DFT results

[AMSET without the carriers' screening of phonons (r²SCAN's bands fitted to HSE06's, with spin-orbit coupling)] monoclinic copper cadmium aluminum sulfide (CuCdAlS3) (space group #8): mobility of holes at 600 K by AMSET = 8 cm²/(V s), peak power factor with holes at 600 K by AMSET = 7.7 μW/(cm K²), Seebeck coefficient with 10¹⁹ holes per cm³ at 600 K by AMSET = 460 μV/K, peak figure of merit with holes at 600 K for an assumed lattice = 0.38, mobility of holes at 600 K by AMSET along the second-best axis = 3 cm²/(V s), rate at which polar phonons scatter holes in the pure crystal at 600 K = 203.8 per ps
[AMSET without the carriers' screening of phonons (r²SCAN's bands fitted to HSE06's, with spin-orbit coupling)] tetragonal cadmium beryllium telluride (Cd4BeTe5) (space group #82): mobility of holes at 600 K by AMSET = 27 cm²/(V s), peak power factor with holes at 600 K by AMSET = 12.3 μW/(cm K²), Seebeck coefficient with 10¹⁹ holes per cm³ at 600 K by AMSET = 373 μV/K, peak figure of merit with holes at 600 K for an assumed lattice = 0.51, mobility of holes at 600 K by AMSET along the second-best axis = 27 cm²/(V s), rate at which polar phonons scatter holes in the pure crystal at 600 K = 111.6 per ps
[AMSET without the carriers' screening of phonons (r²SCAN's bands fitted to HSE06's, with spin-orbit coupling)] hexagonal Sr3Co(CN)3 (space group #176): mobility of holes at 600 K by AMSET = 0.0 cm²/(V s), peak power factor with holes at 600 K by AMSET = 2.6 μW/(cm K²), Seebeck coefficient with 10¹⁹ holes per cm³ at 600 K by AMSET = 600 μV/K, peak figure of merit with holes at 600 K for an assumed lattice = 0.15, mobility of holes at 600 K by AMSET along the second-best axis = 0.0 cm²/(V s), rate at which polar phonons scatter holes in the pure crystal at 600 K = 728.8 per ps
[AMSET without the carriers' screening of phonons (r²SCAN's bands fitted to HSE06's, with spin-orbit coupling)] tetragonal Ba2InO3Cl (space group #129), temperature: 600, bands: hse06, carriers: holes, doping: 19: mobility of holes at 600 K by AMSET = 3 cm²/(V s), mobility of holes at 600 K by AMSET along the second-best axis = 4 cm²/(V s), share of polar phonons in the pure crystal's scattering of holes at 600 K = 99 %, rate at which polar phonons scatter holes in the pure crystal at 600 K = 728.0 per ps, mobility with 10¹⁹ holes per cm³ at 600 K by AMSET = 3 cm²/(V s), conductivity with 10¹⁹ holes per cm³ at 600 K by AMSET = 4 S/cm
[AMSET without the carriers' screening of phonons (r²SCAN's bands fitted to HSE06's, with spin-orbit coupling)] Ag2PdO2 (space group Immm): mobility of holes at 600 K by AMSET = 9 cm²/(V s), peak power factor with holes at 600 K by AMSET = 11.7 μW/(cm K²), Seebeck coefficient with 10¹⁹ holes per cm³ at 600 K by AMSET = 467 μV/K, peak figure of merit with holes at 600 K for an assumed lattice = 0.53, mobility of holes at 600 K by AMSET along the second-best axis = 7 cm²/(V s), rate at which polar phonons scatter holes in the pure crystal at 600 K = 225.9 per ps
[AMSET without the carriers' screening of phonons (r²SCAN's bands fitted to HSE06's, with spin-orbit coupling)] tetragonal copper beryllium gallium telluride (CuBe2GaTe4) (space group #121): mobility of holes at 600 K by AMSET = 97 cm²/(V s), peak power factor with holes at 600 K by AMSET = 22.1 μW/(cm K²), Seebeck coefficient with 10¹⁹ holes per cm³ at 600 K by AMSET = 330 μV/K, peak figure of merit with holes at 600 K for an assumed lattice = 0.74, mobility of holes at 600 K by AMSET along the second-best axis = 101 cm²/(V s), rate at which polar phonons scatter holes in the pure crystal at 600 K = 36.8 per ps
[AMSET without the carriers' screening of phonons (r²SCAN's bands fitted to HSE06's, with spin-orbit coupling)] tetragonal thallium lanthanum telluride (TlLaTe4) (space group #125): mobility of holes at 600 K by AMSET = 23 cm²/(V s), peak power factor with holes at 600 K by AMSET = 8.7 μW/(cm K²), Seebeck coefficient with 10¹⁹ holes per cm³ at 600 K by AMSET = 349 μV/K, peak figure of merit with holes at 600 K for an assumed lattice = 0.40, mobility of holes at 600 K by AMSET along the second-best axis = 34 cm²/(V s), rate at which polar phonons scatter holes in the pure crystal at 600 K = 161.3 per ps
[AMSET without the carriers' screening of phonons (r²SCAN's bands fitted to HSE06's, with spin-orbit coupling)] chalcopyrite MgSnSb2: mobility of holes at 600 K by AMSET = 117 cm²/(V s), peak power factor with holes at 600 K by AMSET = 27.2 μW/(cm K²), Seebeck coefficient with 10¹⁹ holes per cm³ at 600 K by AMSET = 339 μV/K, peak figure of merit with holes at 600 K for an assumed lattice = 0.93, mobility of holes at 600 K by AMSET along the second-best axis = 111 cm²/(V s), rate at which polar phonons scatter holes in the pure crystal at 600 K = 30.1 per ps
[AMSET without the carriers' screening of phonons (r²SCAN's bands fitted to HSE06's, with spin-orbit coupling)] monoclinic Ag2ZnSiS4 (space group #7): mobility of holes at 600 K by AMSET = 3 cm²/(V s), peak power factor with holes at 600 K by AMSET = 4.0 μW/(cm K²), Seebeck coefficient with 10¹⁹ holes per cm³ at 600 K by AMSET = 465 μV/K, peak figure of merit with holes at 600 K for an assumed lattice = 0.19, mobility of holes at 600 K by AMSET along the second-best axis = 3 cm²/(V s), rate at which polar phonons scatter holes in the pure crystal at 600 K = 257.5 per ps
[AMSET without the carriers' screening of phonons (r²SCAN's bands fitted to HSE06's, with spin-orbit coupling)] rhombohedral Bi4Te3S3 (space group #160): mobility of holes at 600 K by AMSET = 12 cm²/(V s), peak power factor with holes at 600 K by AMSET = 2.0 μW/(cm K²), Seebeck coefficient with 10¹⁹ holes per cm³ at 600 K by AMSET = 35 μV/K, peak figure of merit with holes at 600 K for an assumed lattice = 0.10, mobility of holes at 600 K by AMSET along the second-best axis = 16 cm²/(V s), rate at which polar phonons scatter holes in the pure crystal at 600 K = 181.4 per ps
[AMSET without the carriers' screening of phonons (r²SCAN's bands fitted to HSE06's, with spin-orbit coupling)] monoclinic As2Se2S (space group #12): mobility of holes at 600 K by AMSET = 9 cm²/(V s), peak power factor with holes at 600 K by AMSET = 8.7 μW/(cm K²), Seebeck coefficient with 10¹⁹ holes per cm³ at 600 K by AMSET = 424 μV/K, peak figure of merit with holes at 600 K for an assumed lattice = 0.41, mobility of holes at 600 K by AMSET along the second-best axis = 7 cm²/(V s), rate at which polar phonons scatter holes in the pure crystal at 600 K = 232.0 per ps
[AMSET without the carriers' screening of phonons (r²SCAN's bands fitted to HSE06's, with spin-orbit coupling)] orthorhombic AgGaTeSe (space group #24): mobility of holes at 600 K by AMSET = 29 cm²/(V s), peak power factor with holes at 600 K by AMSET = 12.0 μW/(cm K²), Seebeck coefficient with 10¹⁹ holes per cm³ at 600 K by AMSET = 367 μV/K, peak figure of merit with holes at 600 K for an assumed lattice = 0.50, mobility of holes at 600 K by AMSET along the second-best axis = 30 cm²/(V s), rate at which polar phonons scatter holes in the pure crystal at 600 K = 86.2 per ps
[AMSET without the carriers' screening of phonons (r²SCAN's bands fitted to HSE06's, with spin-orbit coupling)] hexagonal In2TeSe (space group #187): mobility of holes at 600 K by AMSET = 58 cm²/(V s), peak power factor with holes at 600 K by AMSET = 6.8 μW/(cm K²), Seebeck coefficient with 10¹⁹ holes per cm³ at 600 K by AMSET = 279 μV/K, peak figure of merit with holes at 600 K for an assumed lattice = 0.34, mobility of holes at 600 K by AMSET along the second-best axis = 18 cm²/(V s), rate at which polar phonons scatter holes in the pure crystal at 600 K = 85.4 per ps
[AMSET without the carriers' screening of phonons (r²SCAN's bands fitted to HSE06's, with spin-orbit coupling)] orthorhombic Bi2Se2S (space group #62): mobility of holes at 600 K by AMSET = 4 cm²/(V s), peak power factor with holes at 600 K by AMSET = 2.7 μW/(cm K²), Seebeck coefficient with 10¹⁹ holes per cm³ at 600 K by AMSET = 404 μV/K, peak figure of merit with holes at 600 K for an assumed lattice = 0.15, mobility of holes at 600 K by AMSET along the second-best axis = 4 cm²/(V s), rate at which polar phonons scatter holes in the pure crystal at 600 K = 307.2 per ps
[AMSET without the carriers' screening of phonons (r²SCAN's bands fitted to HSE06's, with spin-orbit coupling)] GeAsSe (space group Pnna): mobility of holes at 600 K by AMSET = 4 cm²/(V s), peak power factor with holes at 600 K by AMSET = 8.1 μW/(cm K²), Seebeck coefficient with 10¹⁹ holes per cm³ at 600 K by AMSET = 545 μV/K, peak figure of merit with holes at 600 K for an assumed lattice = 0.42, mobility of holes at 600 K by AMSET along the second-best axis = 4 cm²/(V s), rate at which polar phonons scatter holes in the pure crystal at 600 K = 170.6 per ps
[AMSET without the carriers' screening of phonons (r²SCAN's bands fitted to HSE06's, with spin-orbit coupling)] rhombohedral CdGaSbTe (space group #160): mobility of holes at 600 K by AMSET = 128 cm²/(V s), peak power factor with holes at 600 K by AMSET = 21.5 μW/(cm K²), Seebeck coefficient with 10¹⁹ holes per cm³ at 600 K by AMSET = 290 μV/K, peak figure of merit with holes at 600 K for an assumed lattice = 0.64, mobility of holes at 600 K by AMSET along the second-best axis = 165 cm²/(V s), rate at which polar phonons scatter holes in the pure crystal at 600 K = 36.0 per ps